{"formula": "ScZrZnIn", "sg": "#47", "xc": "r²SCAN", "indium electric field gradient (Vzz) [×10²¹ V/m²]": -11.0, "indium electric field gradient (EFG) asymmetry parameter": 0.55, "magnitude of the In quadrupole coupling constant [MHz]": 205, "highest ν_NQR(In) [MHz]": 33.3}
{"formula": "Li₂UBr₆", "sg": "#163", "xc": "r²SCAN+rVV10", "bromine electric field gradient (Vzz) [×10²¹ V/m²]": 5.28, "bromine electric field gradient (EFG) asymmetry parameter": 0.24, "magnitude of the Br quadrupole coupling constant [MHz]": 39.4, "highest ν_NQR(Br) [MHz]": 19.9}